Formula & Space group & Functional & Result \\
\hline
Y₆RhO₁₂ & #148 & r2SCAN & mean phonon frequency ⟨ω⟩ for Y atoms 186 1/cm; mean phonon frequency ⟨ω⟩ for Rh atoms 257 1/cm; mean phonon frequency ⟨ω⟩ for O atoms 404 1/cm \\
Cu₇Al & #225 & r2SCAN & mean phonon frequency ⟨ω⟩ for Cu atoms 164 1/cm; mean phonon frequency ⟨ω⟩ for Al atoms 281 1/cm \\
Mg₂ZnO₃ & #36 & r2SCAN & mean phonon frequency ⟨ω⟩ for Mg atoms 360 1/cm; mean phonon frequency ⟨ω⟩ for Zn atoms 186 1/cm; mean phonon frequency ⟨ω⟩ for O atoms 452 1/cm \\
BaZnOTe & #186 & r²SCAN+rVV10 & mean phonon frequency ⟨ω⟩ for Ba atoms 94 1/cm; mean phonon frequency ⟨ω⟩ for Zn atoms 152 1/cm; mean phonon frequency ⟨ω⟩ for O atoms 350 1/cm; mean phonon frequency ⟨ω⟩ for Te atoms 101 1/cm \\
NaV(SO₄)₂ & #12 & r²SCAN+U & mean phonon frequency ⟨ω⟩ for Na atoms 145 1/cm; mean phonon frequency ⟨ω⟩ for V atoms 296 1/cm; mean phonon frequency ⟨ω⟩ for S atoms 683 1/cm; mean phonon frequency ⟨ω⟩ for O atoms 515 1/cm \\
Mn₃Si₂Te₆ & #163 & r²SCAN+rVV10 & mean phonon frequency ⟨ω⟩ for Mn atoms 119 1/cm; mean phonon frequency ⟨ω⟩ for Si atoms 331 1/cm; mean phonon frequency ⟨ω⟩ for Te atoms 100 1/cm \\
baddeleyite-type TiO₂ & #14 & r2SCAN & mean phonon frequency ⟨ω⟩ for Ti atoms 316 1/cm; mean phonon frequency ⟨ω⟩ for O atoms 467 1/cm \\
Mn₂IrS₄ & #91 & r2SCAN & average phonon frequency 229 1/cm; Debye temperature from the mean lattice vibrational frequency 438 K; max. phononic bandgap width 6 1/cm; vibrational zero-point energy 42.5 meV atom⁻¹; constant-volume specific heat capacity at 298 K 0.362 kJ/(kg K) \\
HfRuP & P-62m & r2SCAN & mean phonon frequency ⟨ω⟩ for Hf atoms 120 1/cm; mean phonon frequency ⟨ω⟩ for Ru atoms 163 1/cm; mean phonon frequency ⟨ω⟩ for P atoms 323 1/cm \\
La₃BO₃N₂ & #62 & r2SCAN & mean phonon frequency ⟨ω⟩ for La atoms 137 1/cm; mean phonon frequency ⟨ω⟩ for B atoms 821 1/cm; mean phonon frequency ⟨ω⟩ for O atoms 358 1/cm; mean phonon frequency ⟨ω⟩ for N atoms 480 1/cm \\
In₂Se₂S & #12 & r²SCAN+rVV10 & mean phonon frequency ⟨ω⟩ for In atoms 118 1/cm; mean phonon frequency ⟨ω⟩ for Se atoms 145 1/cm; mean phonon frequency ⟨ω⟩ for S atoms 208 1/cm \\
BaNiNpO₆ & #5 & r²SCAN+U & mean phonon frequency ⟨ω⟩ for Ba atoms 91 1/cm; mean phonon frequency ⟨ω⟩ for Ni atoms 265 1/cm; mean phonon frequency ⟨ω⟩ for Np atoms 166 1/cm; mean phonon frequency ⟨ω⟩ for O atoms 384 1/cm \\
MnMoSe4 & P-6m2 & r²SCAN+rVV10 & average phonon frequency 188 1/cm; Debye temperature from the mean lattice vibrational frequency 361 K; max. phononic bandgap width 10 1/cm; vibrational zero-point energy 35.0 meV atom⁻¹; constant-volume specific heat capacity at 298 K 0.297 kJ/(kg K) \\
Cu₆SnO₈ & #225 & r2SCAN & mean phonon frequency ⟨ω⟩ for Cu atoms 224 1/cm; mean phonon frequency ⟨ω⟩ for Sn atoms 182 1/cm; mean phonon frequency ⟨ω⟩ for O atoms 467 1/cm \\
Zr5Sn3Si & P63/mcm & r2SCAN & mean phonon frequency ⟨ω⟩ for Zr atoms 158 1/cm; mean phonon frequency ⟨ω⟩ for Sn atoms 133 1/cm; mean phonon frequency ⟨ω⟩ for Si atoms 310 1/cm \\
HfRuIrAl & F-43m & r2SCAN & mean phonon frequency ⟨ω⟩ for Hf atoms 154 1/cm; mean phonon frequency ⟨ω⟩ for Ru atoms 193 1/cm; mean phonon frequency ⟨ω⟩ for Ir atoms 140 1/cm; mean phonon frequency ⟨ω⟩ for Al atoms 287 1/cm \\